Simulation summary

PBEsol gives orthorhombic Ga3AlP3Sb [Pmm2, orthorhombic] a formation enthalpy of -0.3 eV atom⁻¹.

PBEsol gives rhombohedral GaSbP6 (11-20) [R3m, rhombohedral] (10.9 Å thick film) a density of states within about 0.2 eV of the Fermi energy of 0.185 states/eV per atom.

LDA predicts that monoclinic HfZrO2STe [P21, monoclinic] has an average volume per atom of 16 Å³/atom.

PBE gives InGaAsSb [Pmm2] a highest Γ-point phonon frequency of the simulation cell of 213.9 1/cm and an enthalpy of mixing ΔH_mix from the P-4m2 end members In2AsSb and Ga2AsSb of 16.84 meV per atom.

PET-OMAD-S (machine-learned potential) gives an Al atom occupying a Si lattice site (next to 3 Si and 1 Sn) in trigonal Si3Ge2Sn [P3m1, trigonal] (1-in-12 replacement) a substitutional energy of 0.1 eV.

PBEsol gives 4H-ZnS (11-20) (5.7 Å thick film) an average distance from each atom to its closest neighbor of 2.263 Å, a slab thickness d between the centres of the outermost atoms of 4.069 Å and a closest atom–atom distance of 2.236 Å.

r²SCAN gives tetragonal PrScAgZn [P4mm, tetragonal] a density of states within about 0.2 eV of the Fermi energy of 1.055 states/eV per atom, an average Fermi velocity of 2.723 10⁵ m/s, a spin polarization ratio near the Fermi energy of 43.47 % and a maximum local spin moment of 2.332 μB.

PBE gives hexagonal Mn3Co3AsSbP [P-6, hexagonal] a D_calc of 7.963 g/cm3, an average distance from each atom to its closest neighbor of 2.341 Å, a lattice parameter along the a axis of 6.163 Å, a c-axis lattice parameter of 3.609 Å, an average distance from P to its 3 nearest neighbors of 2.210 Å and an average distance from Sb to its 3 nearest neighbors of 2.477 Å.

PBE+rVV10L predicts that a neutral Sn vacancy in SiSn [F-43m] (32-atom cell) has a computed energy gap between occupied and unoccupied states of 0.000 eV.

PW91 gives a Sb atom occupying a Ge lattice site (site 2 of 3) in monoclinic GeO2 [C2, monoclinic] (1-in-8 replacement) a net μ_spin per cell of 1 μB and a maximum local spin moment of 0.186 μB.

PBEsol gives hexagonal Fe3Sn [P63/mmc, hexagonal] a lattice parameter along the a axis of 5.352 Å, a c-axis lattice parameter of 4.253 Å, a D_calc of 9.010 g/cm3, an average distance from each atom to its closest neighbor of 2.499 Å and a closest atom–atom distance of 2.439 Å. Experimentally, it has a = 5.44, c = 4.36 Å (D0_19, oxygen-stabilised phase).

PBE+D3(BJ) predicts that Ge substituting for As (site 7 of 7) in SbAs7 [Pm] (1 in 28) has a substitutional energy of 0.0 eV.